Sr2TlInBr6 in R3 by DFT-PBEsol => G_VRH 4.72 GPa, isotropic Young's modulus in the Voigt–Reuss–Hill (VRH) scheme 13.08 GPa, elastic stiffness constant C11 29.03 GPa, elastic stiffness constant C12 20.70 GPa, elastic stiffness constant C13 15.82 GPa, elastic stiffness constant C33 18.23 GPa
CdHg2ZnS4 in Amm2 by MACE-MPA-0 (machine-learned potential) => G_VRH 17.94 GPa, isotropic Young's modulus in the Voigt–Reuss–Hill (VRH) scheme 48.29 GPa, highest zone-center phonon frequency of the computed cell 281.8 cm^-1, Hill-averaged Poisson ratio 0.346, longitudinal sound speed in the polycrystalline material 3.606 km/s, transverse acoustic velocity vT in polycrystalline form 1.748 km/s
YAu3P in I4mm by PET-OMAD-S (machine-learned potential) => G_VRH 25.96 GPa, isotropic Young's modulus in the Voigt–Reuss–Hill (VRH) scheme 72.67 GPa, elastic stiffness constant C11 154.5 GPa, elastic stiffness constant C12 106.9 GPa, elastic stiffness constant C13 107.6 GPa, elastic stiffness constant C33 134.1 GPa
TaW2Mo in F-43m by PET-OMAD-S (machine-learned potential) => G_VRH 97.64 GPa, isotropic Young's modulus in the Voigt–Reuss–Hill (VRH) scheme 260.4 GPa, elastic stiffness constant C11 405.0 GPa, elastic stiffness constant C12 188.1 GPa, elastic stiffness constant C44 91.02 GPa, Hill-averaged Poisson ratio 0.333
SnGe4Se2Te3 in Cm by PET-MAD-S 1.6 (machine-learned potential) => G_VRH 20.07 GPa, isotropic Young's modulus in the Voigt–Reuss–Hill (VRH) scheme 48.71 GPa, Hill-averaged Poisson ratio 0.213, longitudinal sound speed in the polycrystalline material 3.092 km/s, transverse acoustic velocity vT in polycrystalline form 1.866 km/s, Debye temperature derived from elastic moduli 203.8 K
InGaF6 in R-3 by PET-MAD-S 1.6 (machine-learned potential) => G_VRH 33.71 GPa, isotropic Young's modulus in the Voigt–Reuss–Hill (VRH) scheme 75.68 GPa, elastic stiffness constant C11 68.97 GPa, elastic stiffness constant C12 -11.12 GPa, elastic stiffness constant C13 31.13 GPa, elastic stiffness constant C33 101.5 GPa
Mo3TiC2Ge2 in P3m1 by PET-OMat-S (machine-learned potential) => G_VRH 90.92 GPa, isotropic Young's modulus in the Voigt–Reuss–Hill (VRH) scheme 236.8 GPa, elastic stiffness constant C11 286.4 GPa, elastic stiffness constant C12 130.1 GPa, elastic stiffness constant C13 167.6 GPa, elastic stiffness constant C33 303.1 GPa
CuAgZnSiSTe3 in P1 by PET-MAD-S 1.6 (machine-learned potential) => G_VRH 21.82 GPa, isotropic Young's modulus in the Voigt–Reuss–Hill (VRH) scheme 57.87 GPa, highest zone-center phonon frequency of the computed cell 417.3 cm^-1, formation energy referenced to the Cm phases of Cu2ZnSiSTe3 and Ag2ZnSiSTe3 5.563 meV/atom, Hill-averaged Poisson ratio 0.326, longitudinal sound speed in the polycrystalline material 3.930 km/s